| formula | symmetry | system | theory | remark | result | observed |
|---|---|---|---|---|---|---|
| Ca1 Ga1 Zn1 | P63/mmc | at 0.5 GPa | PBEsol+D3(BJ) | - | theoretical band gap 0.0 eV | - |
| Br1 Cs3 F2 | P-3m1 | - | GGA-PBEsol | - | volume per atom 32 Å^3/atom | - |
| Pt4I5Br3 | P1 | - | r²SCAN | - | ε_s 7 | - |
| antiperovskite K3OBr | - | - | WC | - | volume per atom 28 Å^3/atom | - |
| ordered Cs0.2K0.8Cl0.2I0.8 | Immm | - | SCAN+rVV10 | doubtful: it includes the strain energy of another functional's geometry | formation energy -1.9 eV per atom | - |
| Mo5 Ta3 | Fmmm | - | HSEsol | - | volume per atom 16 Å^3/atom | - |
| InAlN2 | Pmn21 | - | HSE | - | theoretical direct gap E_g,dir 2.212 eV | Al0.5In0.5N (alloy, wurtzite, P63mc): optical gap = 2.56 eV (film, sputtered on sapphire, degenerate n-type 10^20-10^21 cm-3, Burstein-Moss shifted) |
| Pb5SnS5Te | P3m1 | - | rVV10 | - | VRH shear modulus G 17.55 GPa; Young's modulus (Voigt–Reuss–Hill average) 44.97 GPa; elastic stiffness c11 59.50 GPa; elastic stiffness c12 28.58 GPa; elastic stiffness c13 22.06 GPa; elastic stiffness c33 47.51 GPa | - |
| Mo4AlSiN2 | P-6m2 | - | HSE | doubtful: it includes the strain energy of another functional's geometry | formation energy -0.1 eV per atom | - |
| F1 Sc1 Se1 | P4/nmm | - | r²SCAN | without LO-TO splitting | maximum zone-center phonon frequency (no LO-TO splitting) 350 cm-1 | - |
| Ba2AuO3 | Immm | - | r²SCAN | without LO-TO splitting | maximum zone-center phonon frequency (no LO-TO splitting) 498 cm-1 | - |
| Ba2 La1 Nb1 O6 | R-3 | - | GGA-PBEsol | - | lowest ω_opt(Γ) (< 0 if imaginary) 31.20 cm-1; ε_∞ (isotropic average) 4.939; long-wavelength index of refraction (isotropic average) 2.222; birefringence n_∥ − n_⊥ relative to the optic axis -0.029 | - |